Calculated properties

compound  case  functional  remark  binding energy relative to 2 separated H interstitials 3.5 Å deep in amorphous HfO₂ (positive for binding), with the Fermi level at the a-La₂O₃ midgap [eV]
V_O with 2 added H near the a-La₂O₃/a-HfO₂ interface  within non-crystalline HfO₂, 0.5 Å from interface no. 1  r2SCAN  one site in one model; a lower structure may be missing; includes a wider rearrangement of the stack; not checked against measurements  1.60